Simulation summary

Formula	Functional	Remark	E_seg relative to the same defect in bulk TiN (negative = bound) [eV]
diffusion of the pair of substitutional Fe and a vacancy on Ti sites along the Σ13 (510)[001] symmetric tilt grain boundary in rock-salt TiN	DFT-PBEsol	not checked against measurements	-1.02